According to RPBE, Mn at the grain boundary of a Σ3 (112)[11̄0] symmetric tilt bicrystal of fcc Ir (1.38 solute atoms/nm²) (remark: the same calculation in r2SCAN missed its lab check) has a most negative segregation energy among the sites, from the most stable site in bulk Ir (negative = attractive) of -0.04 eV.